First-principles data

## Hf₂ZnMgN₄ (C2)
LDA results
remark: doubtful: it includes the strain energy of another functional's geometry
formation energy referenced to the I-42d phases of ZnHfN₂ and MgHfN₂: 1.913 meV atom⁻¹